sapphire (Al2O3), Ir-for-Al substitution, charge +3, spin 3/2, about C3 symmetry, nucleus: Al with 6 O at 1.78 to 2.12 Å, 2.92 Å from the atom with the most spin, mean of 3 alike by HSE06 -> aluminum-27 nuclear quadrupole coupling eQV_zz/h -4.50 MHz, quadrupolar asymmetry parameter η_Q 0.37, site spin magnetisation (Voronoi-cell integration) 0.003 electrons, l = 0 projected spin population in the atom's PAW sphere 0.001 electrons, N_p↑ − N_p↓ in the atom's PAW sphere 0.001 electrons
(101)-oriented alpha-cristobalite SiO2 with 4.9 Q3 Si-OH surface sites per nm², band of the Si-O stretch of OH bonded to Si (mixed with the motion of the slab's own bonds; bend of OH bonded to Si; 7 modes per cell) at the reacting site after the step O-H* + RuCpEt(CO)2 → O-Ru(C5H5)(CO)2* + C2H6, cell covering 1.6 square nanometres by PBEsol (remark: the product may have lower forms) -> average length of the stretching bonds 1.638 Å